[DFT-r2SCAN] a-InGaZnO₄ at a low density of 5.24 g/cm³, O atom (of a hydroxyl; neighbours Ga at 2.02 Å (which has 5 O), In at 2.18 Å (5 O); H at 1.002 Å; 1.0 Å from the defect) at interstitial H (charge -1; as a hydroxyl; nearest metals Ga at 2.5 Å, In at 2.6 Å, In at 2.9 Å, Ga at 2.9 Å and In at 3.0 Å) (remark: such values missed their lab check; a learned potential made the glass; metals trap two of the electrons, and in HSE06 such forms are almost never as stable as charge +1; includes a lasting rearrangement of the glass; the sign means little, as η is near 1): ¹⁷O quadrupolar coupling constant C_Q = -4.16 MHz, quadrupole asymmetry parameter η = 0.99
[DFT-r2SCAN] amorphous In-Zn-O with In:Zn = 1:3, O atom (bonded to 2 In and 1 Zn; to 2 In and 2 Zn without the defect; 2.23 Å from the defect) at an O vacancy (charge +2; the missing O was bonded to 2 In and 2 Zn; nearest metals Zn at 1.8 Å, Zn at 2.4 Å, In at 2.6 Å, Zn at 2.6 Å and In at 2.7 Å) (remark: such values missed their lab check; a learned potential made the glass): ¹⁷O quadrupolar coupling constant C_Q = 4.24 MHz, quadrupole asymmetry parameter η = 0.55
[LAK on r²SCAN geometries] a-In–Ga–Zn–O with cation ratio In:Ga:Zn = 5:1:6, O atom (bonded to 1 In and 3 Zn; 3.76 Å from the defect) at an O vacancy (charge 0; the missing O was bonded to 2 In and 2 Zn; nearest metals In at 1.6 Å, Zn at 1.8 Å, Zn at 2.1 Å, In at 2.3 Å and Ga at 3.7 Å) (remark: such values missed their lab check; a learned potential made the glass; the sign means little, as η is near 1): ¹⁷O quadrupolar coupling constant C_Q = 1.80 MHz
[HSE06 on r²SCAN geometries] amorphous In-Ga-Zn oxide (In:Ga:Zn = 1:3:6), O atom (bonded to 1 In, 2 Ga and 1 Zn at 1.87 to 2.42 Å), defect-free, quenched sample 4 (remark: such values missed their lab check; a learned potential made the glass): ¹⁷O quadrupolar coupling constant C_Q = 2.49 MHz
[DFT-r2SCAN] amorphous In-Ga-Zn oxide (In:Ga:Zn = 4:1:1), O atom (bonded to 3 In and 1 Zn; 2.82 Å from the defect) at an O vacancy holding one H (charge -1; as H on metal; the missing O was bonded to 1 In and 2 Ga; nearest metals Zn at 1.7 Å, In at 1.8 Å, In at 2.3 Å, In at 2.4 Å and Ga at 3.5 Å) (remark: such values missed their lab check; a learned potential made the glass; metals trap two of the electrons, and in HSE06 such forms are almost never as stable as charge +1): ¹⁷O quadrupolar coupling constant C_Q = 3.92 MHz, quadrupole asymmetry parameter η = 0.65